Computed values

With r2SCAN+rVV10, we obtain for Ba3As2O8 (01-12) (R-3m) with a Pd5B2 (201) (C2/c) overlayer (remark: this method failed a lab check: work of separation) a work of interfacial separation of 0.925 J/m².

With r2SCAN+rVV10, we obtain for alumina (0001) (R-3c) with a lanthanum copper oxyselenide (101) (P4/nmm) overlayer a work of interfacial separation of 1.61 J/m², a minimum interfacial distance of 1.77 Å and an interface dipole barrier of -0.487 eV.

Calculations on copper indium sulfide (110) (I-42d) with an aluminum phosphide (110) (F-43m) overlayer, coincidence cell 2 with r2SCAN+rVV10 yield a work of interfacial separation of 0.803 J/m², a minimum interfacial distance of 2.17 Å and an interface dipole barrier of 0.0130 eV.

With r2SCAN+rVV10, we obtain for Ti3Se4 (10-10) (P6_3/m) with a sodium (110) (Im-3m) overlayer a work of interfacial separation of 1.06 J/m², a minimum interfacial distance of 2.87 Å and a ΔΦ (Na relative to Ti3Se4) of -1.67 eV.

With r2SCAN+rVV10, we obtain for gold (111) (Fm-3m) with a ThRh3 (111) (Pm-3m) overlayer a work of interfacial separation of 3.17 J/m², a minimum interfacial distance of 2.80 Å and a ΔΦ (ThRh3 relative to Au) of -1.22 eV.

With r2SCAN+rVV10, we obtain for molybdenum ditelluride (0001) (P6_3/mmc) with an YNiSb (110) (F-43m) overlayer a work of interfacial separation of 0.758 J/m², a minimum interfacial distance of 2.51 Å and an interface dipole barrier of -0.573 eV.

With r2SCAN+rVV10, we obtain for C2/m BaBiO3(111) on F-43m InAs(110), fit 2 a work of interfacial separation of 1.35 J/m², a minimum interfacial distance of 1.80 Å and an interface dipole barrier of -0.447 eV.

With r2SCAN+rVV10, we obtain for beryllium telluride (110) (F-43m) with a germanium selenide (100) (Pnma) overlayer a work of interfacial separation of 0.260 J/m², a minimum interfacial distance of 3.46 Å and an interface dipole barrier of 0.151 eV.

Calculations on iron rhodium (100) (Pm-3m) with a silver (100) (Fm-3m) overlayer, coincidence cell 3 with r2SCAN+rVV10 yield a work of interfacial separation of 3.36 J/m², a minimum interfacial distance of 2.84 Å and a ΔΦ (Ag relative to FeRh) of -0.111 eV.

Calculations on germanium dioxide (100) (P4_2/mnm) with a strontium peroxide (001) (I4/mmm) overlayer with r2SCAN+rVV10 yield a work of interfacial separation of 0.315 J/m², a minimum interfacial distance of 2.53 Å and an interface dipole barrier of -0.658 eV.

Calculations on Al5C3N (0001) (P6_3/mmc) with a copper indium diselenide (101) (I-42d) overlayer with r2SCAN+rVV10 yield a work of interfacial separation of 0.605 J/m², a minimum interfacial distance of 1.99 Å and an interface dipole barrier of 0.791 eV.

With r2SCAN+rVV10, we obtain for TmAu (110) (Pm-3m) with a rhodium (111) (Fm-3m) overlayer a work of interfacial separation of 3.98 J/m², a minimum interfacial distance of 2.47 Å and a ΔΦ (Rh relative to TmAu) of 1.60 eV.

With r2SCAN+rVV10, we obtain for magnesium selenide (100) (Fm-3m) with a silver (100) (Fm-3m) overlayer (remark: this method failed a lab check: work of separation) a work of interfacial separation of 0.747 J/m².

Calculations on magnesium antimonate (100) (P4_2/mnm) with a calcium oxide (100) (Fm-3m) overlayer with r2SCAN+rVV10 yield a work of interfacial separation of 0.549 J/m², a minimum interfacial distance of 2.54 Å and an interface dipole barrier of -1.59 eV.

With r2SCAN+rVV10, we obtain for the interface between ruthenium (0001) and molybdenum monocarbide (10−11) a work of separation (WoS) of 4.61 J/m², an effective work of adhesion min(W_sep, 2γ_metal) of 4.61 J/m², a wetting angle of 65.0 deg and an interlayer distance at the interface of 2.08 Å.

Calculations on Bi2GeTe4 (0001) (R-3m) with an Ir3Si (001) (I4/mcm) overlayer with r2SCAN+rVV10 (remark: this method failed a lab check: work of separation) yield a work of interfacial separation of 2.08 J/m².